Compound  Space group  Theory  Plasma energy [eV]  Fermi velocity vF (rms) [×10⁵ m/s]  Product of resistivity and mean free path [×10⁻¹⁶ Ω m²]  Lowest free-carrier plasma energy [eV]  Largest principal value of ωp [eV]  Resistivity–mean free path product along the best axis [×10⁻¹⁶ Ω m²]
Ti₃C₂ MXene  P6₃/mmc, #194  r2SCAN  2.83  3.73  23.4  2.04  3.15  19.0